Simulation summary

chalcopyrite CuBSe₂ (I4̄2d, tetragonal) was studied in r2SCAN, where its arithmetic mean of the Voigt and Reuss shear moduli equals 54.38 GPa, its VRH-averaged elastic modulus E equals 137.7 GPa, its elastic constant C11 equals 151.2 GPa, its elastic constant C12 equals 69.37 GPa, its elastic constant C13 equals 75.15 GPa and its elastic constant C33 equals 139.7 GPa. MnFeCo2Ni6 (Pm) was studied in SevenNet-l3i5 (machine-learned potential), where its arithmetic mean of the Voigt and Reuss shear moduli equals 95.36 GPa, its VRH-averaged elastic modulus E equals 244.2 GPa, its maximum phonon frequency at Γ (simulation cell) equals 349.4 cm-1, its ΔH_mix relative to FeCoNi₃ (R3m) and MnCoNi₃ (R3m) equals 10.55 meV atom⁻¹, its Voigt-Reuss-Hill Poisson ratio ν_VRH equals 0.281 and its longitudinal wave speed cL in a polycrystal equals 5.851 km s⁻¹. Within SevenNet-l3i5 (machine-learned potential), TaBa₂RbO₅ (Immm, orthorhombic) is found to have an arithmetic mean of the Voigt and Reuss shear moduli of 35.09 GPa, a VRH-averaged elastic modulus E of 91.34 GPa, a Voigt-Reuss-Hill Poisson ratio ν_VRH of 0.302, a longitudinal wave speed cL in a polycrystal of 4.461 km s⁻¹, a polycrystalline transverse sound velocity of 2.378 km s⁻¹ and an elastic-constant Debye temperature TD of 299.2 K. Within PET-OMAD-S (machine-learned potential), CuSr₂Ge (Amm2, orthorhombic) is found to have an arithmetic mean of the Voigt and Reuss shear moduli of 19.02 GPa, a VRH-averaged elastic modulus E of 48.62 GPa, a Voigt-Reuss-Hill Poisson ratio ν_VRH of 0.278, a longitudinal wave speed cL in a polycrystal of 3.639 km s⁻¹, a polycrystalline transverse sound velocity of 2.017 km s⁻¹ and an elastic-constant Debye temperature TD of 221.2 K. In₂Cu₃Au (Amm2, orthorhombic) was studied in MACE-MPA-0 (machine-learned potential), where its arithmetic mean of the Voigt and Reuss shear moduli equals 23.41 GPa, its VRH-averaged elastic modulus E equals 64.96 GPa, its Voigt-Reuss-Hill Poisson ratio ν_VRH equals 0.388, its longitudinal wave speed cL in a polycrystal equals 3.498 km s⁻¹, its polycrystalline transverse sound velocity equals 1.499 km s⁻¹ and its elastic-constant Debye temperature TD equals 198.5 K. In₂S₂Se (I4₁md, tetragonal) was studied in PBEsol, where its arithmetic mean of the Voigt and Reuss shear moduli equals 10.60 GPa, its VRH-averaged elastic modulus E equals 26.49 GPa, its elastic constant C11 equals 39.11 GPa, its elastic constant C12 equals 6.97 GPa and its elastic constant C13 equals 8.50 GPa. NbNaSe₂ (P6₃/mmc, hexagonal) was studied in PBEsol, where its arithmetic mean of the Voigt and Reuss shear moduli equals 42.82 GPa, its VRH-averaged elastic modulus E equals 106.2 GPa, its elastic constant C11 equals 138.0 GPa, its elastic constant C12 equals 40.43 GPa and its elastic constant C13 equals 35.95 GPa. Within MACE-MPA-0 (machine-learned potential), CrHf₂N₃ (Immm, orthorhombic) is found to have an arithmetic mean of the Voigt and Reuss shear moduli of 95.45 GPa, a VRH-averaged elastic modulus E of 249.7 GPa, a Voigt-Reuss-Hill Poisson ratio ν_VRH of 0.308, a longitudinal wave speed cL in a polycrystal of 5.451 km s⁻¹, a polycrystalline transverse sound velocity of 2.870 km s⁻¹ and an elastic-constant Debye temperature TD of 432.6 K.